second transition state (TS2) of neutral aqueous hydrolysis of the Si–N bond in the Si3N4 cluster model Si(OH)3–NHSiH3, 1 further explicit water, in pure water, associative path; at this point: Si-N breaks
functional: ωB97M-V/SMD//B3LYP-D4
Si-N Wiberg bond order (bond to the leaving group): 0.20
central Si atomic charge (IAO): 1.89 e
leaving-nitrogen IAO charge: -0.97 e

second intermediate in the aqueous cleavage of the Si-N bond of Si(OH)F2-NHSiH3 (a cluster model of silicon nitride) by F⁻ with NH4⁺, 3 further explicit waters, etchant at 1 mol/L, its parts already together, associative path; at this point: adduct
functional: ωB97M-V/SMD//B3LYP-D4
Si-N Wiberg bond order (bond to the leaving group): 0.45
central Si atomic charge (IAO): 1.99 e
leaving-nitrogen IAO charge: -0.95 e